Calculations on NbTaHfC3 (Imm2) with RPBE yield a density of states within about 0.4 eV of the Fermi level of 0.290 states/eV per atom. Calculations on substitutional P on the Si site in Ge2Si (P21/m) (1 in 8) with PBE yield a lattice constant a of 4.046 Å, a lattice constant b of 6.530 Å, a lattice constant c of 10.50 Å, a mean distance from the doped site to its 4 nearest neighbours of 2.428 Å and a change in volume per atom of 0.252 %.